Calculated properties

We ran transition-state theory on optB88-vdW//r²SCAN+rVV10 (no better than guessing on published processes) on the initial uptake of (cyclopentadienyl)tris(dimethylamido)hafnium after the inhibitor hexafluoroacetylacetone (enol) (100 Pa; a full layer wherever it stays) on bare W(110) vs. a-SiO$_{2}$ (4.1 OH/nm²) (at 10 Pa precursor) (remark: r2SCAN+rVV10 missed its lab check on sticking probabilities; first steps on ideal surfaces, not a film's selectivity; one patch of a glass that a learned potential made; the slab has a lower form; this approach missed its lab check on selectivity; uptake on W(110) is rough) and found that its decadic logarithm of the uptake rate ratio r(W(110))/r(SiO$_{2}$) at 150 °C is -3.1, its decadic logarithm of the uptake rate ratio r(W(110))/r(SiO$_{2}$) at 250 °C is -4.6 and its decadic logarithm of the uptake rate ratio r(W(110))/r(SiO$_{2}$) at 350 °C is -5.6.